[r²SCAN] Mo (Im-3m), in uniaxial strain normal to (110), lateral lattice held: separation of the neighboring molybdenum atoms pulled apart most under tensile loading to 15% strain = 3.008 Å, separation of the neighboring molybdenum atoms pulled apart most under tensile loading to 18% strain = 3.065 Å